Computed values

compound, case, theory, remark, "EB(I 3d5/2) (adsorbate-free surface E_vac = 0, calibrated to one experimental line) [eV]"
bare In0.5Ga0.5As(110), "I atom (bonded to In of the surface) of reacted SiH2I2 (split into H2ISi (on As) and I (on In)), coverage 0.69 per nm²", HSE06 ΔSCF on r2SCAN+rVV10 geometries, "its lab check passed, but had no case like this; the alloy is an ordered stand-in; other products may be lower", 623.73
α-cristobalite SiO2(101) with 4.9 single silanols per nm², "I atom (bonded to B; one of 3 alike) of intact adsorbed BI3, coverage 0.61 per nm²", r2SCAN ΔSCF on r2SCAN+rVV10 geometries, "its lab check passed, but had no case like this", 625.58